At the PBE0-D3(BJ)//ωB97X-D3(BJ) level, the reactant complex of the gas-phase reaction Hf(N(CH3)2)4 + cyclo[NHSiH2NHSiH2] → Hf(NHSiH2NHSiH2N(CH3)2)(N(CH3)2)3 (singlet; second reactant: a molecular model of a silazane ring of two Si; surface modeled: silicon nitride) (remark: not checked against measurements; a structure keeps a stray imaginary mode) shows a ΔH(298 K) relative to separated reactants of -67.3 kJ mol⁻¹.
According to detailed balance with unit sticking on optB88-vdW//rev-vdW-DF2, adsorbed CH₃CHNCH₃ on Al/Ir-terminated IrAl(110) (remark: the same calculation in rev-vdW-DF2 missed its lab check on binding energies) has a log10 of the thermal desorption rate constant k_des in s⁻¹ at 200 °C of 4.1, a log10 of the thermal desorption rate constant k_des in s⁻¹ at 300 °C of 6.7 and a log10 of the thermal desorption rate constant k_des in s⁻¹ at 400 °C of 8.4.
According to LAK, Al on Hf's site in a stack of amorphous HfO2 and amorphous SiO2 between TiN(001) electrodes with 1.7 more O per nm² (2.4 Å from the electrode's outer plane at interface 1 (with the amorphous HfO2), at a site bonded to 1 N + 6 O, 8.6×10¹³ per cm²) (remark: one site in one model; only its sign was checked against measurements) has a shift in electron barrier height (positive if the EWF increases) of 0.22 eV.
According to scalar-relativistic r2SCAN, the gallium–lutetium neutral-atom pair in isolation (lowest electronic state found) has an excitation energy from the lowest to the next electron configuration found at 0.35 Å of 0.11 eV, an excitation energy from the lowest to the next electron configuration found at 0.6 Å of 0.70 eV, an excitation energy from the lowest to the next electron configuration found at 0.8 Å of 0.67 eV, an excitation energy from the lowest to the next electron configuration found at 0.9 Å of 0.07 eV, an excitation energy from the lowest to the next electron configuration found at 1 Å of 0.35 eV and an excitation energy from the lowest to the next electron configuration found at 1.1 Å of 0.51 eV.
According to transition-state theory on rev-vdW-DF2//r2SCAN+rVV10, the reaction O-H* + AlHMe2 → O-AlHMe* + CH4 (AlHMe2 = hydridodimethylaluminium) on methylated amorphous SiO₂ as a model for SiOCH, with 2.8 Si–CH₃ nm⁻² and 1.4 OH nm⁻² (1.45 nm² cell, gas at 10 Pa) (remark: this method missed its lab check on sticking probabilities; one patch of a glass that a learned potential made; the slab may have a lower form; with estimated vibrations) has a log k (base 10, k in s⁻¹) for the surface reaction from the adsorbed state at 250 °C of 8.5.
At the PBE0-D3(BJ) on r2SCAN+rVV10 geometries level, the reaction Si-CH3 + NH3 → Si-NH2 + CH4 of one molecule with one Si-CH3 bond in low-k organosilicate glass (SiCOH) with a 2:3 CH3:Si ratio (Si₂₇C₁₈O₄₅H₅₄ supercell) (at one 1.84 Å bond picked as typical, with the attacked Si bonded to 3 O and 1 C, and the leaving C to 3 H and 1 Si at angles of 109°, 111° and 113° to the bond) (remark: the same calculation in r2SCAN+rVV10 missed its lab check on reaction energies; the glass is a bond-switching model) shows a net reaction energy (zero at infinitely separated molecule and glass, byproduct evolved as free gas, exothermic negative) of -0.64 eV.
According to r2SCAN+rVV10, the reaction Si-C + H2O → Si-OH + H-C of one molecule with one Si-C bond in amorphous silicon oxycarbide with 9% C and no H (modelled as Si42C10O64) (at one 1.87 Å bond picked as typical, with the attacked Si bonded to 2 O and 2 C, and the leaving C to 4 Si at angles of 101°, 105° and 127° to the bond) (remark: the glass is a bond-switching model) has a ZPE(pre-reaction complex) − ZPE(free molecule) − ZPE(empty glass) of 0.12 eV, a ΔZPE‡ relative to the separated gas molecule and glass host of 0.00 eV and a ZPE correction to the reaction energy (from the gas-phase molecule and pristine glass) of 0.15 eV.
According to r2SCAN-D4/SMD//B3LYP-D4, the oxidative attack of H₂O₂ on the Ge–Si bond of the Ge(GeH₃)(SiH₃)(OH)–SiH₃ cluster model of SiGe in water (3 further explicit waters, etchant at 1 mol/L, multistep oxidation) (remark: this method missed its lab check; the change with temperature is unreliable; ωB97M-V's barriers for Ge and SiGe are far above those from measured etch rates) has a log₁₀(k_TST/s⁻¹) per bond (80 °C, [etchant] = 1 M) of 1.1.
According to transition-state theory on HSE06-D3(BJ)//r2SCAN+rVV10 with a CCSD(T) cluster correction, the reaction SiH2Cl2(g) → SiH2Cl* + Cl* (dissociative adsorption) at two bonded surface atoms (bare Si and bare Si) on otherwise H-saturated Si(110) (1.25 nm² cell) (remark: r2SCAN+rVV10 missed its lab check on barriers) has a log₁₀ of the first-order rate constant for reaction from the adsorbed state, in s⁻¹, at 800 °C of 11.2 and a log₁₀ of the first-order rate constant for reaction from the adsorbed state, in s⁻¹, at 1000 °C of 11.3.
At the PBEsol on r2SCAN geometries level, Ti on Cu's site at the intrinsic stacking fault on (111) in Cu [Fm-3m] (remark: not checked against measurements) shows a segregation energy at the site closest to the fault plane (negative = bound) of 0.002 eV and an E_seg at the most stable site near the fault, negative for binding of -0.020 eV.
According to r2SCAN+rVV10, a short-circuited SrNbO₃/PbZr₀.₅Ti₀.₅O₃/SrNbO₃ (001) capacitor with a tetragonal P4mm film and SrO-terminated electrodes (17 cation planes thick, ending in (Zr,Ti)O2, ordered alloy, cubic perovskite SrNbO3 strained to fit the film, abrupt single-domain model, planes counted from the interface that the polarization points away from) (remark: not checked against measurements) has a g(EF) for cation layer 7 of 0.0048 per eV per cation, a g(EF) for cation layer 8 of 0.0024 per eV per cation, a g(EF) for cation layer 9 of 0.054 per eV per cation, a g(EF) for cation layer 10 of 0.0099 per eV per cation, a g(EF) for cation layer 11 of 0.21 per eV per cation and a g(EF) for cation layer 12 of 0.033 per eV per cation.
According to r2SCAN+SOC + Boltzmann transport with a constant mean free path, Pt₂ZrIn [Fm3̄m, No. 225] (r2SCAN structure) (remark: the same calculation in r2SCAN missed its lab check; the lattice has imaginary phonons at 295 K in one or more functionals) has a normal Hall coefficient at 295 K (low field, negative for n-type conduction) of -0.076 ×10⁻¹⁰ m³/C.
At the B2GP-PLYP-D3(BJ)//ωB97X-D3(BJ) level, PF₂⁺ formation from gas-phase POF₂ (e⁻ + POF₂ → PF₂⁺ + O + 2e⁻) (remark: not checked against measurements) shows a 0 K thermochemical threshold energy of 13.93 eV.
According to optB88-vdW//rev-vdW-DF2, the reaction Ru(C2H5)Cp(CO)2* → RuCp(CO)2* + C2H5* on Ru(0001) precovered with 7.5 H per nm² (1.59 nm² cell) (remark: the same calculation in rev-vdW-DF2 missed its lab check on clean surfaces' barriers) has an energy barrier for the surface reaction from the adsorbed initial state of 0.67 eV, an apparent activation barrier, referenced to the gas-phase reactant of -1.77 eV and a transition-state energy relative to that on the clean surface, both referenced to the gas phase of 0.38 eV.
At the DFT (r2SCAN) level, a H interstitial defect in NiAl [Pm3̄m, No. 221] shows a ΔV_rel, 216-site supercell of 3.4 Å³, a minimum interatomic distance between the defect atom and Ni of 1.57 Å and a QTAIM charge of the H defect atom of -0.65 e.
According to r2SCAN+rVV10, a short-circuited SrRuO₃/BaTiO₃/SrRuO₃ (001) capacitor with a tetragonal P4mm film and SrO-terminated electrodes (17 cation planes thick, ending in TiO2, cubic perovskite SrRuO3 strained to fit the film, abrupt single-domain model, at the interface that the polarization points away from) (remark: not checked against measurements) has an interfacial separation (outermost film cations to first electrode plane) of 1.95 Å, a buckling of the first electrode layer of 0.06 Å, a net Bader charge on the half of the electrode adjacent to the interface of 1.61 e/nm², a ⟨q_Bader⟩ of the film's outermost O atoms of -1.31 e and a furthest extent of the film's oxygen beyond its last cation layer towards the electrode of 0.10 Å.
According to transition-state theory on r2SCAN+rVV10, one Ar atom in borosilicate glass with four B to 15 Si (modelled as Si30B8O72) (remark: not checked against measurements; the glass is a bond-switching model; uncertain by an order of magnitude or more; a real film may be far more permeable) has a log10 of the permeation coefficient in mol/(m·s·Pa) (low-pressure limit, 200 °C, median of 5 cells) of -23.7, a log10 of the permeation coefficient in mol/(m·s·Pa) (low-pressure limit, 400 °C, median of 5 cells) of -20.8 and a log10 of the permeation coefficient in mol/(m·s·Pa) (low-pressure limit, 900 °C, median of 5 cells) of -17.9.
According to DD-PBE0, substitutional hydrogen on an oxygen site, H_O, in amorphous indium gallium zinc oxide (In:Ga:Zn = 3:1:1) (remark: a learned potential made the glass; not checked against measurements; in r2SCAN it would probably ionise first at some sites) has a σ_sites of the minimum single-hop barrier for H moving from a metal to a hydroxyl, q = +1 of 0.38 eV and a σ(Ea,min) over sites for a single metal-to-metal H hop, q = +1 of 0.65 eV.
According to optB88-vdW//rev-vdW-DF2, the reaction TiCpCl2* → TiCpCl* + Cl* on Si-terminated C54-TiSi2(111) (remark: the same calculation in rev-vdW-DF2 missed its lab check) has an energy barrier for the surface reaction from the adsorbed initial state of 0.27 eV.
According to DFT (PBEsol), monoclinic P21/c HfO₂ with 3.12% cation-site Ca doping and 1.56% of O sites vacant for charge compensation (clamped to the polar phase's (111) plane at 0% biaxial strain, in its own lowest orientation, one quasi-random Hf31CaO63 cell) (remark: not checked against measurements; the monoclinic phase is strongly distorted) has a mean strain-clamped static permittivity, electronic plus ionic of 25.5, a clamped static ε⊥, with the long axis at approx. 55° and the twofold axis at approx. 55° to the film normal and the normal within its acute angle of 20.8, a mean optical dielectric constant of 4.87, a smallest eigenvalue of the static εr tensor at zero strain change of 16.0, an intermediate principal clamped static permittivity ε^S of 22.8 and a largest principal low-frequency dielectric constant, clamped (fixed strain) of 37.6.
According to rev-vdW-DF2, Cl* on Si-terminated NbSi₂(101̄2) (* = surface-bound atom) (remark: this method missed its lab check) has an energy of adsorption (negative = exothermic) of -3.73 eV and an energy of formation from HCl(g) and H₂(g) of -1.45 eV.
At the DFT (r2SCAN) level, an O atom (bonded to 3 In and 1 Ga; 2.68 Å from the defect) at an O vacancy holding one H (charge +1; as H on metal; the missing O was bonded to 4 In; nearest metals In at 2.0 Å, In at 2.1 Å, In at 2.2 Å, In at 2.8 Å and In at 3.7 Å) in amorphous In-Ga-Zn oxide (In:Ga:Zn = 4:1:1) (remark: such values missed their lab check; a learned potential made the glass) shows an oxygen-17 quadrupolar coupling C_Q of 2.05 MHz and an asymmetry parameter η of the electric field gradient tensor of 0.05.
At the HSE06 on r2SCAN geometries level, an O atom (bonded to 2 In and 1 Ga at 1.84 to 2.28 Å) in amorphous In-Ga-Zn oxide (In:Ga:Zn = 3:2:1) (defect-free, quenched sample 1) (remark: such values missed their lab check; a learned potential made the glass) shows an oxygen-17 quadrupolar coupling C_Q of 5.39 MHz.
At the r2SCAN-D4//ωB97X-D3(BJ) level, the gas-phase dissociative ionization e⁻ + PMe2(NHtBu) → PMe(NHtBu) + CH3⁺ + 2 e⁻ (remark: not checked against measurements) shows a 0 K thermochemical threshold energy of 12.80 eV.